triclinic Ge4SeS3 (P-1), Sb_S, an ordered alloy, on the 2i site with 3 Ge neighbours at a mean 2.44 Å | HSE06 hybrid DFT (remark: this charge state isn't settled) | minimum Sb–Se interatomic distance in charge state +3: 2.62 Å | off-centre displacement of the Sb atom at charge +3: 0.75 Å | minimum Sb–Se interatomic distance in charge state +2: 2.66 Å | off-centre displacement of the Sb atom at charge +2: 0.60 Å